formula & space group & system & theory & result & expt. \\
\hline
LaAu & Cmcm & (010) surface, 17.0 Å film & revPBE & DOS within ~0.2 eV of E$_{F}$ 1.004 states/eV per atom & - \\
rhombohedral Ca$_{2}$P(10$\bar{1}$1) surface & R$\bar{3}$m & 7.1-Å-thick slab & DFT-PBEsol & DOS within ~0.2 eV of E$_{F}$ 0.450 states/eV per atom & - \\
zinc-blende HfC & F-43m & (110) surface, 5.3 Å film & DFT-r2SCAN & work function φ 3.3 eV & HfC (Fm-3m): work function 3.47 eV (298 K) \\
orthorhombic TiSnS$_{4}$(1 1 0) surface & Imma & 5.1-Å-thick slab & MACE-MPA-0+D3(BJ) (machine-learned potential) & γ$_{surf}$ 0.6 J/m2 & - \\
tetragonal Hf$_{3}$Ge$_{2}$(1 0 0) surface & P4/mbm & 7.1-Å-thick slab & DFT-PBEsol & DOS within ~0.2 eV of E$_{F}$ 1.075 states/eV per atom & - \\
orthorhombic SiGe(1 0 0) surface & Imm2 & 7.9 Å thick hydrogen-passivated film & GLLB-SC & theoretical minimum direct band gap 1.871 eV & - \\
rhombohedral Li$_{2}$TaNbO$_{6}$ & R3 & Zn$_{Li}$ defect (site 1 of 2), 1 in every 8 substituted & RPBE+U & theoretical largest spacing between adjacent energy levels near the Fermi level 3.234 eV; theoretical occupied-unoccupied gap 0.000 eV & - \\
orthorhombic Ag$_{2}$Cd(0 1 0) surface & Immm & 8.3-Å-thick slab & DFT-PBE & DOS within ~0.2 eV of E$_{F}$ 0.359 states/eV per atom & - \\